Computed values

At the DFT (r2SCAN) level, Al₂Cs₂Sb₂S (space group C2/m) (remark: without LO-TO splitting) shows a top optical phonon of 387 cm-1.

According to DFT (PBEsol), Al₂InMgSr (space group Imm2) (remark: without LO-TO splitting) has a top optical phonon of 306 cm-1.

According to r²SCAN+SOC, GaCuZn₄As (space group P4/mmm) has a volume of 15.8 Å³/atom.

At the hybrid DFT (HSE06) level, NbTi2C2N (space group P3m1) shows a density of states within about 0.2 eV of the Fermi level of 0.254 states/eV per atom.

At the rMS-RPBEl level, AlNiTi₄ (space group I422) shows a density of states within about 0.2 eV of the Fermi level of 1.422 states/eV per atom.

According to DFT (r2SCAN), NiRhMg₄ (space group P4/mmm) has an energy of formation of -0.25 eV/atom.

At the PET-MAD-S 1.6 (machine-learned potential) level, CuAuCs₄As₂ (space group C2/m) (under uniaxial strain of +1.5% in the [100] direction) shows a volume of 36.1 Å³/atom.

At the DFT (r2SCAN) level, Ga₂Au₂Se₃S (space group Cm) shows a density of 6.405 g/cm³, a mean distance to the nearest neighbour of 2.369 Å, a lattice constant a of 7.884 Å, a lattice constant b of 7.901 Å, a lattice constant c of 7.706 Å and a β of the conventional cell of 119.9 °.